DFT results

| Compound | Space group | Functional | Result |
|---|---|---|---|
| C13H14Cl2CoN2 | Imm2 | r2SCAN+rVV10 | quadrupole coupling size (Co) 33.3 MHz; highest NQR line (Co) 7.04 MHz; field gradient Vzz (Cl) 8.53 ×10²¹ V/m²; field gradient's asymmetry (Cl) 0.11; quadrupole coupling size (Cl) 16.9 MHz; highest NQR line (Cl) 8.44 MHz |
| Ca(SCN)2·2H2O | Pnma | r2SCAN+rVV10 | quadrupole coupling size (O) 8.40 MHz; highest NQR line (O) 2.30 MHz |